1. wurtzite BeO in P63mc, F on O's site next to F on O's site, charge 0, atom: F with 3 Be at 1.55 to 1.97 Å, part of the defect: PBEsol ΔSCF on r²SCAN geometries (remark: such values missed their lab check, which had only other elements) F 1s core-level binding energy shift relative to substitutional F on the O site in charge state +1 -1.63 eV
2. α-cristobalite SiO2(101) with 2.4 OSiMe3 and 2.4 OH per nm², F atom (bonded to Ta) of intact adsorbed TaF5, coverage 0.61 per nm²: r²SCAN ΔSCF on r²SCAN+rVV10 geometries (remark: not checked against measurements; one of several forms of this termination) F 1s CLS relative to gas-phase TaF5 (F bonded to Ta, averaged over 5 atoms) -1.58 eV, initial-state part of the F 1s BE shift, referenced to F bonded to Ta in gaseous TaF5, mean over 5 such atoms -0.62 eV, CLS_FS of F 1s with respect to F bonded to Ta in gaseous TaF5, a mean over 5 such atoms -0.96 eV